Simulation summary

In2TeS (space group Pmn21) by PBE => bulk modulus K 15 GPa
triclinic Ga3Al3AsSb5 (space group P1, triclinic), Ge dopant on a Sb site (site 3 of 5), 1 out of 10 by PBE => computed HOMO-LUMO energy gap ΔE_HL 0.000 eV